{"formula": "alpha-quartz SiO₂", "case": "interstitial Ir atom (Irᵢ), overall spin moment 0 μB when the defect charge is -1, 1 μB when it is -2, metastable arrangement when it is -2", "xc": "HSE06", "remark": "one vibration describes it poorly; from an extrapolated curve; such values missed their lab check", "Huang Rhys factor (charge -2, from the geometry of charge -1)": 110}
{"formula": "diamond cubic Si", "sg": "Fd3̄m, no. 227", "case": "interstitial Cd atom (Cdᵢ), overall spin moment 1 μB when the defect charge is +1, 0 μB when it is 0, metastable arrangement when it is +1", "xc": "DD-r²SCAN", "remark": "one charge is never the lowest (negative U); one vibration describes it poorly; such values missed their lab check", "Huang Rhys factor (charge +1, from the geometry of charge 0)": 19, "effective phonon energy (charge +1, along the +1/0 configuration coordinate) [meV]": 9, "Huang Rhys factor (charge 0, from the geometry of charge +1)": 50, "effective phonon energy (charge 0, along the +1/0 configuration coordinate) [meV]": 12, "emission width at 0 K (electron capture at charge +1) [eV]": 0.07}
{"formula": "β-Si3N4", "sg": "P63/m", "case": "N on Si's site, net spin 1 μB at charge +2 and 0 μB at charge +1", "xc": "HISS", "remark": "a lower electronic state was found; one vibration describes it poorly; from an extrapolated curve; such values missed their lab check", "Huang Rhys factor (charge +2, from the geometry of charge +1)": 48}
{"formula": "InGaZnO4", "sg": "P2/m", "case": "Sn on In's site next to a vacancy of O, with its cations ordered, on the In site with 6 O neighbours at a mean 2.19 Å and the O site with 1 Ga + 3 In neighbours at a mean 2.15 Å, net spin 0 μB at charge +3 and 1 μB at charge +2, in a metastable form at charge +2", "xc": "DD-r²SCAN", "remark": "one charge is never the lowest (negative U); the pair isn't bound at some charges; one vibration describes it poorly; from an extrapolated curve; such values missed their lab check", "Huang Rhys factor (charge +2, from the geometry of charge +3)": 43}
{"formula": "wurtzite GaN", "sg": "P63mc", "case": "Ge on N's site, net spin 2 μB at charge +3 and 3 μB at charge +2", "xc": "HSE06", "remark": "one charge is never the lowest (negative U); the same atoms are lower as another defect; the spin is unsure; a lower electronic state was found; one vibration describes it poorly; such values missed their lab check", "Huang Rhys factor (charge +3, from the geometry of charge +2)": 22, "effective phonon energy (charge +3, along the +3/+2 configuration coordinate) [meV]": 31, "Huang Rhys factor (charge +2, from the geometry of charge +3)": 76, "effective phonon energy (charge +2, along the +3/+2 configuration coordinate) [meV]": 30, "emission width at 0 K (electron capture at charge +3) [eV]": 0.36}
{"formula": "monoclinic HfO₂", "case": "P-on-O substitution (P_O), O site, CN = 3 (Hf), d_avg = 2.08 Å, M = 0 μB (q = +3), 1 μB (q = +2), metastable at q = +3", "xc": "DD-r²SCAN", "remark": "it has rearranged away from the named sites; one charge is never the lowest (negative U); one vibration describes it poorly; such values missed their lab check", "Huang Rhys factor (charge +3, from the geometry of charge +2)": 37, "effective phonon energy (charge +3, along the +3/+2 configuration coordinate) [meV]": 58, "Huang Rhys factor (charge +2, from the geometry of charge +3)": 51, "effective phonon energy (charge +2, along the +3/+2 configuration coordinate) [meV]": 27, "emission width at 0 K (electron capture at charge +3) [eV]": 0.41}
{"formula": "alpha-Al₂O₃", "sg": "R3̄c, no. 167", "case": "Ru-on-Al substitution (Ru_Al), overall spin moment 2 μB when the defect charge is -3, 1 μB when it is -4, metastable arrangement when it is -3", "xc": "r²SCAN", "remark": "one charge is never the lowest (negative U); an unsure charge correction; one vibration describes it poorly; from an extrapolated curve; such values missed their lab check", "Huang Rhys factor (charge -4, from the geometry of charge -3)": 59}